Calculated properties

According to r2SCAN+rVV10, BaNb4O6(100) on VN(100), coincidence cell 2 has a work of separation of 3.56 J/m², a shortest distance across of 2.07 Å and a contact potential of -0.468 eV.
According to r2SCAN+rVV10, V2AlC(10-10) on NdTe(100) has a work of separation of 1.35 J/m², a shortest distance across of 2.52 Å and a contact potential of 1.18 eV.
At the r2SCAN+rVV10 level, P63mc ZnO(11-20) on I-42d AgAlTe2(101) shows a work of separation of 1.05 J/m², a shortest distance across of 1.76 Å and an interface dipole of -0.326 eV.
At the r2SCAN+rVV10 level, Na2S(111) on Na2Te(111) shows a work of separation of 0.268 J/m², a shortest distance across of 2.85 Å and an interface dipole of -0.766 eV.
According to r2SCAN+rVV10, TaS2(0001) on AlTi4N3(0001) has a work of separation of 3.16 J/m², a shortest distance across of 2.34 Å and a contact potential of 1.28 eV.
At the r2SCAN+rVV10 level, CoCr2O4(100) on InN(11-20) shows a work of separation of 2.47 J/m², a shortest distance across of 1.91 Å and an interface dipole of 1.16 eV.
According to r2SCAN+rVV10, AlF3(01-12) on ferroelectric orthorhombic HfO2(110), coincidence cell 2 has a work of separation of 1.20 J/m², a shortest distance across of 1.76 Å and an interface dipole of 1.81 eV.
At the r2SCAN+rVV10 level, Imma Zn2SnO4(010) [spinel (110)] on P4/nmm LaCuOSe(100) shows a work of separation of 1.44 J/m², a shortest distance across of 2.05 Å and an interface dipole of 0.906 eV.